Calculations on a neutral In-on-Pd antisite (site 3 of 5) in Pd12InSb3 (space group P4/mmm) (32-atom cell) with r2SCAN meta-GGA yield an average outward movement of the atoms coordinating the defect site of 0.009 Å and a largest host-atom relaxation distance of 0.052 Å. Calculations on the V_O⁰ defect in Rh₃CaO₄ (space group Pm3̄n) (cell size N_atoms = 32) with r2SCAN meta-GGA yield an average outward movement of the atoms coordinating the defect site of -0.259 Å and a largest host-atom relaxation distance of 0.259 Å. With r2SCAN meta-GGA, we obtain for the Au_P⁰ defect in AuSrP (space group Pmmm) (cell size N_atoms = 24) an average outward movement of the atoms coordinating the defect site of 0.189 Å and a largest host-atom relaxation distance of 0.209 Å. With r2SCAN meta-GGA, we obtain for the C_B⁰ defect in RhYBC (space group P4/nmm) (cell size N_atoms = 32) an average outward movement of the atoms coordinating the defect site of -0.124 Å and a largest host-atom relaxation distance of 0.124 Å. With r2SCAN meta-GGA, we obtain for the Mo_W⁰ defect (site 2 of 2) in MoW₄NbC₆ (space group P6̄m2) (cell size N_atoms = 48) an average outward movement of the atoms coordinating the defect site of 0.004 Å and a largest host-atom relaxation distance of 0.006 Å. With DFT (PBEsol), we obtain for the Ag_Ge⁰ defect in Ag₂GeTe₃ (space group Cm) (cell size N_atoms = 30) an average outward movement of the atoms coordinating the defect site of 0.053 Å and a largest host-atom relaxation distance of 0.123 Å. With r2SCAN meta-GGA, we obtain for the Zr_Ta⁰ defect in Ir₆TaZr (space group P4/mmm) (cell size N_atoms = 32) an average outward movement of the atoms coordinating the defect site of 0.033 Å and a largest host-atom relaxation distance of 0.035 Å. Calculations on the V_O⁰ defect (next to 1 Ag, 2 Pt and 1 Sc) in PtAgScO₄ (space group Imma) (cell size N_atoms = 28) with r2SCAN meta-GGA yield an average outward movement of the atoms coordinating the defect site of -0.267 Å and a largest host-atom relaxation distance of 1.078 Å. Calculations on a neutral C vacancy (site 3 of 3) in CsNiC3N3S3 (space group P21/c) (44-atom cell) with HSE06 hybrid DFT yield an average outward movement of the atoms coordinating the defect site of 0.002 Å and a largest host-atom relaxation distance of 1.283 Å. With r2SCAN meta-GGA, we obtain for a neutral Au vacancy (site 1 of 2) in Ba8RhAu4 (space group R-3m) (26-atom cell) an average outward movement of the atoms coordinating the defect site of 0.129 Å and a largest host-atom relaxation distance of 0.131 Å. Calculations on the V_Cl⁰ defect in Cs₂TeCl₄Br₂ (space group I4/mmm) (cell size N_atoms = 36) with r2SCAN meta-GGA yield an average outward movement of the atoms coordinating the defect site of -0.260 Å and a largest host-atom relaxation distance of 0.260 Å. With r2SCAN meta-GGA, we obtain for the V_Nb⁰ defect (site 4 of 4) in InNb₁₅ (space group Pm3̄m) (cell size N_atoms = 32) an average outward movement of the atoms coordinating the defect site of -0.024 Å and a largest host-atom relaxation distance of 0.150 Å. Calculations on the V_Mo⁰ defect (site 4 of 4) in Mo₅Ta₃ (space group I4mm) (cell size N_atoms = 32) with r2SCAN meta-GGA yield an average outward movement of the atoms coordinating the defect site of -0.028 Å and a largest host-atom relaxation distance of 0.121 Å. With r2SCAN+rVV10, we obtain for the V_S⁰ defect (site 3 of 6) in Mo₂WSn₂S₁₀ (space group P1) (cell size N_atoms = 30) an average outward movement of the atoms coordinating the defect site of 0.143 Å and a largest host-atom relaxation distance of 1.842 Å. Calculations on the V_S⁰ defect (site 5 of 6) in Zn₄S₃Se (space group Cm) (cell size N_atoms = 32) with HSE06 hybrid DFT yield an average outward movement of the atoms coordinating the defect site of -0.107 Å and a largest host-atom relaxation distance of 0.653 Å. With r2SCAN meta-GGA, we obtain for the Ti_Pd⁰ defect in PdTi₅ (space group P4/mmm) (cell size N_atoms = 24) an average outward movement of the atoms coordinating the defect site of 0.015 Å and a largest host-atom relaxation distance of 0.057 Å.